{"formula": "Pd", "sg": "Fm-3m", "measured": "a = 3.89 Å (cubic), density 12.02 g/cm³ (wrought metal)", "xc": "DFT (PBE)", "a [Å]": 3.942, "crystallographic density D_x [g/cm^3]": 11.54, "average nearest-neighbor distance [Å]": 2.787, "minimum interatomic distance [Å]": 2.787}
{"formula": "Mo₇RuN₈", "sg": "#164", "xc": "PBE+D2", "density of states N(E) averaged over approximately E_F ± 0.4 eV [states/eV per atom]": 0.489}
{"formula": "GeSb₂SeTe₃", "sg": "#160", "xc": "rVV10", "remark": "doubtful: it includes the strain energy of another functional's geometry", "E_f [eV/atom]": -0.1}
{"formula": "TaNbN", "sg": "#157", "case": "neutral native N interstitial (Nᵢ), 27-atom cell", "xc": "r2SCAN meta-GGA", "maximum change in position of a host atom [Å]": 0.130}